With DFT-r2SCAN, we obtain for CeSc3Al4 (R-3m) a heat of formation of -0.41 eV atom⁻¹.
Calculations on Cu2SiTe3 (Imm2) with r2SCAN+rVV10 yield a magnetic moment of 0.00 Bohr magnetons per atom.
With DFT-r2SCAN, we obtain for Ti2MnFeCo4 (P4mm) a density of 7.35 g cm⁻³, an E_hull (compound itself excluded from the hull) of 35 meV per atom, a cohesive energy per atom of 4.84 eV atom⁻¹ and a N(EF) of 0.32 per eV per atom.
With r2SCAN+rVV10, we obtain for AlMoCl6 (C2/m) a largest local moment of 1.92 μB, a magnetization of 0.00 T and an energy of the lowest non-ferromagnetic order relative to the ferromagnetic state of -157 meV per magnetic atom.